Computed values

- WPd2Ag [P4/mmm], (110)-oriented surface, 3.9 Å film: EAM (force field) surface energy 1.66 J/m²
- Ti2PtNi2 [P4/mbm], (100)-oriented surface, 10.1 Å film: HISS (remark: doubtful: it includes the strain energy of another functional's geometry) surface energy 2.56 J/m²